Calculated properties

With MACE-MPA-0 (machine-learned potential), we obtain for Al5PAs4 (space group Cm) an E_form of -0.51 eV/atom.